Calculated properties

With CCSD(T)//ωB97X-D3(BJ), we obtain for the gas-phase dissociative ionization e⁻ + Si(iPr)F3 → Si(iPr)F2 + F⁺ + 2 e⁻ (remark: not checked against measurements) a reaction threshold energy from thermochemistry at 0 K of 24.40 eV.